compound; symmetry; case; functional; remark; result
elemental ruthenium; P6₃/mmc; Pt_Ru at the prismatic ⟨a⟩ edge dislocation, Burgers vector b = 1/3⟨11-20⟩, dislocation line ∥ [0001], glide plane (11̄00), defect spacing along the line 8.5 Å; PBEsol; -; "distance from Pt to its nearest atom (in the bulk) 2.66 Å; Löwdin charge of Pt (in the bulk) 0.37 e"
wolfram; Im3̄m; substitutional Pt on the W site at the 1/2⟨111⟩ edge dislocation, Burgers vector b = 1/2⟨111⟩, ξ = ⟨112⟩, glide on (110), linear defect density of 1 per 7.7 Å; PBEsol; -; "distance from Pt to its nearest atom (at the core) 2.53 Å; Löwdin charge of Pt (at the core) 0.44 e; distance of its best site from the core's centre 1.0 Å; excess Voronoi volume of its best site in the clean core -2.8 %"
titanium; P6₃/mmc; substitutional Pt solute on the Ti site at the (0001) deformation fault (I2); r2SCAN; this method probably overstates the magnetism; "distance from Pt to its nearest atom (on the site nearest the fault plane) 2.858 Å; distance from Pt to its nearest atom (far from the fault) 2.83 Å; relaxation volume (far from the fault) -4.8 Å³"